DFT results

alpha-quartz GeO$_2$, F-Y pair (F$_{O}$–Y$_{Ge}$), charge -1, spin 1/2, about C1 symmetry, nucleus: O with 2 Ge at 1.74 to 1.77 Å, 1.77 Å from the atom with the most spin / r²SCAN on HSE06 geometries (remark: this charge is never the stable one) / quadrupolar coupling constant χ of oxygen-17 -7.17 MHz / net spin within the atom's Voronoi cell 0.063 electrons
clean Si(001)-2×1, strained by +3.0% in its plane, reaction Bi (second layer) + Si (top layer) → Bi (top layer) + Si (second layer) (direct exchange between the top two layers; the two bonded atoms swap places directly, with no adatom or vacancy to help), 2.51 nm² cell / r²SCAN+rVV10 (remark: not checked against measurements; a bare dimer is flat rather than buckled in some state; its electronic state is in doubt; on this stretched face a flat dimer may be lower) / energy of the products relative to the reactants -1.37 eV
Zn-Sn co-doped wurtzite AlN with 8.33% Zn and 8.33% Sn on the cation sites, fully relaxed, one Al$_{40}$Zn$_4$Sn$_4$N$_{48}$ SQS, uniform switching through the layered hexagonal (P6_3/mmc) structure / r2SCAN meta-GGA (remark: not checked against measurements) / polarization reversal barrier 269.2 meV per formula unit / energy of the polarization-reversed state with respect to the starting state, for a fixed dopant arrangement 2.6 meV per formula unit / half of the polarisation reversal 2P_s along the c-axis 131.1 μC/cm²
superlattice of alternating (001) layers of perovskite BaTiO$_3$ and BaSnO$_3$, 3 and 1 cation planes in turn, stress-free, space group Amm2, pseudocubic axes a ≤ b, single domain at 0 K and fixed strain / GGA-PBEsol (remark: the same calculation in r2SCAN+rVV10 missed its lab check; the cell is polar, so this may be a frozen ferroelectric's response) / average static permittivity ⟨ε$_s$⟩ 37.4 / zero-frequency relative permittivity along the layer normal 53.7 / zero-frequency relative permittivity along a 29.3 / static dielectric constant along b 29.3 / static dielectric constant along c 53.7
single Nb adatom at a close-packed step of Ir(100) / transition-state theory on RPBE with r²SCAN+rVV10's prefactor (remark: the same calculation in r2SCAN+rVV10 missed its lab check on barriers) / hopping rate per path along the step edge, at its foot, at 25 °C 0.0014 s⁻¹ / hopping rate per path along the step edge, at its foot, at 100 °C 1.9 s⁻¹ / hopping rate per path along the step edge, at its foot, at 250 °C 6700 s⁻¹ / hopping rate per path along the step edge, at its foot, at 400 °C 620000 s⁻¹
hydroxylated α-Al$_2$O$_3$(0001) surface with 15.3 bridging OH groups per nm², ordered monolayer of the aminosilane C15H33NSi (O-H* + R-SiMe2(NMe2) → O-SiMe2R* + HNMe2, R = undec-10-enyl), areal density 2.04 nm⁻², 2-molecule supercell / BEEF-vdW on rev-vdW-DF2 geometries (remark: this kind of calculation missed its lab check; such changes were mostly too negative) / ΔΦ (vacuum level shift, no band bending) 0.54 eV
monoclinic HfO2(010) between Mo(110) electrodes, Hf atom (bonded to 6 O at 1.99 to 2.63 Å; bonded to the added O; 2.5 Å into the monoclinic HfO2(010) from the electrode's outer plane) at interstitial O (1.5 Å outside the electrode's outer plane) in a stack / r²SCAN ΔSCF (remark: atoms' shifts narrowly missed their lab check; one small model of the interface; without the defect, a final state screened by an electron from the metal, up to 1 eV under the poorly screened one; a final state screened by an electron from the metal, up to 1 eV under the poorly screened one; the frozen core made Hf's shifts 21% too large in test molecules) / ΔBE (Hf 4f, same atom, with defect minus without) 0.23 eV
H-terminated Ge(110) (one H per top Ge) with 1.5 O per nm² adsorbed, reaction H2O(g) → O(surface) + H2(g), 1.36 nm² surface cell / r²SCAN+rVV10 (remark: this method missed its lab check on metals) / avg. reaction energy, zero to current coverage -0.16 eV